Task: estimate the r2SCAN+rVV10 result for DyInI3Cl in P21/c.
Answer: shear modulus G 7 GPa and E 17 GPa

Q: What does DFT-r2SCAN give for YZr2Co3Sb2Te in P3m1?
A: The shear modulus G is 76 GPa and the E is 191 GPa.

Task: estimate the DFT-r2SCAN result for pyrite-type RuTe2.
Answer: shear modulus G 85 GPa and E 207 GPa

Q: What does DFT-r2SCAN give for Ba2SrOs3Ir3B6 in F222?
A: The shear modulus G is 67 GPa and the E is 176 GPa.

Task: estimate the DFT-r2SCAN result for CsGaBr4 in Pna21.
Answer: shear modulus G 4 GPa and E 9 GPa

Q: What does r2SCAN+rVV10 give for ZnGeAs2 in P-42c?
A: The shear modulus G is 44 GPa and the E is 109 GPa.

Task: estimate the r2SCAN+rVV10 result for OsIrGeAs3 in Pm.
Answer: shear modulus G 124 GPa and E 301 GPa

Task: estimate the DFT-r2SCAN result for Cs2VSe3 in Cmcm.
Answer: shear modulus G 11 GPa and E 28 GPa